First-principles data

amorphous InGaZnO4, In atom (bonded to 5 O; to 6 O without the defect; 2.52 Å from the defect) at an O vacancy holding one H (charge +1; as H on metal; the missing O was bonded to 1 In, 1 Ga and 1 Zn; nearest metals Ga at 2.0 Å, Zn at 2.0 Å, In at 2.5 Å, Zn at 3.2 Å and In at 3.4 Å) by r2SCAN (remark: not checked against measurements; a learned potential made the glass; without the cell's charged background, about 0.2 eV higher per unit of positive charge; with the core hole its sign may differ) -> initial-state contribution to the In 1s binding energy shift from the average over In atoms in the defect-free film 0.20 eV, defect-induced initial-state shift in the In 1s binding energy of the same atom 0.55 eV
(2×1)-reconstructed Si0.5Ge0.5(100) with each dimer atom capped by a single H, Al atom (in C4H10Al; bonded to 2 C, and to Ge of the surface) of reacted AlEt3 (split into C4H10Al (on Ge) and C2H5 (on Si)), adsorbed at an areal density of 0.82/nm² by HSE06 ΔSCF on r²SCAN+rVV10 geometries (remark: not checked against measurements; one random arrangement of the alloy; other products may be lower) -> Al 2p3/2 binding energy shift with respect to Al bound to 3 C in gas-phase triethylaluminum -0.98 eV
initially bare bixbyite Y2O3(111), after replacing 1.5 O per nm² by 2 Cl each, 1.94 nm² cell by r²SCAN+rVV10 -> ΔV_vac relative to the unmodified surface, referenced to the bulk-like potential in the slab interior 0.94 eV
distorted form of the adsorbate-free c-TaN(100) surface, C atom (bonded to 3 H and Si) of intact adsorbed SiMe2(NMe2)2, adsorbed at an areal density of 0.65/nm² by PBEsol ΔSCF on r²SCAN+rVV10 geometries (remark: not checked against measurements; the thin slab distorts; the surface is metastable, as it has a lower form; partly dissociated, with a bond stretched by over 18%; the slab is probably too thin, so it may be 0.4 eV off; the hole is probably overscreened in this small cell) -> C 1s core-level shift relative to C bonded to 3 H and Si in gas-phase SiMe2(NMe2)2 after adding the work function of the adsorbate-free surface -0.91 eV